DFT results

formula, symmetry, theory, ρ [g/cc], signed distance to the hull of all other phases (positive above) [meV atom⁻¹], atomisation energy per atom [eV per atom]
tetragonal MgIn2P4, "I-42d, No. 122", r2SCAN+rVV10, 3.70, 132, 3.34
Pd2GeP2Se, P-1, r2SCAN+rVV10, 6.44, 116, 4.15